1. Ce<sub>7</sub>SnO<sub>16</sub> (space group Fm-3m): r2SCAN ΔE<sub>f</sub> -3.41 eV atom⁻¹